(101)-oriented MgZnSiTe₄ surface (space group I4̄, No. 82) / DFT-r2SCAN (remark: may be polar) / surface energy: 0.44 J/m2
(101̄3)-oriented TaCrB₄ surface (space group P6/mmm, No. 191) / DFT-r2SCAN / work function: 4.64 eV